* MgCuAs in P4/nmm: r²SCAN average QTAIM atomic volume of Mg 6.1 Å^3, average QTAIM atomic volume of Cu 13.8 Å^3, average QTAIM atomic volume of As 29.3 Å^3